According to r2SCAN+U, lithium manganese(III,IV) oxide (LiMn₂O₄) in P-3m1 has a net magnetic moment of 1.00 μB per atom. According to r2SCAN, TaSeBr in P-1 has a net magnetic moment of 0.00 μB per atom. According to PBE, GaIr₂Sc in Fm-3m has a net magnetic moment of 0.00 μB per atom. According to r2SCAN, SmPdCd in P-62m (remark: 4f moments left out) has a net magnetic moment of 0.00 μB per atom. According to r2SCAN, Sn₂InRbTe₆ in P1 has a net magnetic moment of 0.00 μB per atom. At the PBE level, TaRb₂F₇ in P-4m2 shows a net magnetic moment of 0.00 μB per atom. At the r2SCAN+rVV10 level, Bi₆HgBa₂ in Fm-3m shows a net magnetic moment of 0.00 μB per atom. At the r2SCAN+U level, AlV2O4 in I41md shows a net magnetic moment of 0.00 μB per atom. According to PBE, Be₂Pt in I4/mmm has a net magnetic moment of 0.00 μB per atom. At the r2SCANh level, silver indium disulfide (AgInS₂) in R-3m shows a net magnetic moment of 0.00 μB per atom. At the r2SCAN+rVV10 level, PbLiF₃ in P6₃ shows a net magnetic moment of 0.00 μB per atom. At the r2SCAN+U level, double perovskite CrMn₂SbO₆ shows a net magnetic moment of 0.00 μB per atom.